Sr8Pt2In (C2/m); r2SCAN meta-GGA; main component V_zz of the EFG tensor at In -1.53 ×10²¹ V/m²; EFG asymmetry parameter η at the In site 0.58; absolute value of eQV_zz/h at the indium nucleus 28.6 MHz; maximum indium nuclear quadrupole resonance (NQR) frequency 4.64 MHz
Y3Mg3Au2Ga (P-62m); r2SCAN meta-GGA; main component V_zz of the EFG tensor at Y 4.28 ×10²¹ V/m²; EFG asymmetry parameter η at the Y site 0.19; main component V_zz of the EFG tensor at Mg 0.73 ×10²¹ V/m²; EFG asymmetry parameter η at the Mg site 0.16; absolute value of eQV_zz/h at the magnesium nucleus 3.53 MHz; maximum magnesium nuclear quadrupole resonance (NQR) frequency 1.05 MHz
Li4SrN2 (I41/amd); r2SCAN meta-GGA; main component V_zz of the EFG tensor at Sr -7.90 ×10²¹ V/m²; EFG asymmetry parameter η at the Sr site 0.00; absolute value of eQV_zz/h at the strontium nucleus 58.2 MHz; maximum strontium nuclear quadrupole resonance (NQR) frequency 9.70 MHz; main component V_zz of the EFG tensor at N -0.60 ×10²¹ V/m²; EFG asymmetry parameter η at the N site 0.88
Sc2CuGa9 (P4/mmm); r2SCAN meta-GGA; main component V_zz of the EFG tensor at Sc 0.08 ×10²¹ V/m²; EFG asymmetry parameter η at the Sc site 0.00; absolute value of eQV_zz/h at the scandium nucleus 0.407 MHz; maximum scandium nuclear quadrupole resonance (NQR) frequency 0.087 MHz; main component V_zz of the EFG tensor at Cu 0.44 ×10²¹ V/m²; EFG asymmetry parameter η at the Cu site 0.00